Formula & Symmetry & Functional & Result \\
\hline
Ag$_2$PdAuSn$_2$ & P4/nmm, no. 129 & PET-OMat-S (machine-learned potential) & VRH shear modulus G 14.53 GPa; Hill Young's modulus E$_H$ 41.14 GPa; C$_{11}$ 99.73 GPa; C$_{12}$ 79.75 GPa; C$_{13}$ 66.31 GPa; C$_{33}$ 105.7 GPa \\
CrHf$_2$NbN$_4$ & I$\bar{4}$m2, no. 119 & PET-OMat-S (machine-learned potential) & VRH shear modulus G 103.7 GPa; Hill Young's modulus E$_H$ 272.9 GPa; C$_{11}$ 476.7 GPa; C$_{12}$ 138.6 GPa; C$_{13}$ 118.4 GPa; C$_{33}$ 513.0 GPa \\
Ca$_2$LaPt$_2$PdPb$_3$ & Amm2, no. 38 & PET-OMat-S (machine-learned potential) & VRH shear modulus G 24.83 GPa; Hill Young's modulus E$_H$ 66.10 GPa; polycrystalline Poisson's ratio ν (Hill average) 0.331; longitudinal sound velocity v$_l$ (polycrystalline) 3.120 km s⁻¹; polycrystalline transverse sound velocity 1.569 km s⁻¹; Debye temperature derived from elastic moduli 180.5 K \\
Mn$_{14}$VCo & P4/mmm, no. 123 & MACE-MPA-0 (machine-learned potential) & VRH shear modulus G 31.62 GPa; Hill Young's modulus E$_H$ 86.94 GPa; C$_{11}$ 214.5 GPa; C$_{12}$ 24.77 GPa; C$_{13}$ 104.7 GPa; C$_{33}$ 145.9 GPa \\